First-principles data

r2SCAN+U predicts that FeO8PaSi2 (I-4m2) has an ab-plane effective electron mass of 37 m_e and an electron effective mass along c of 15 m_e.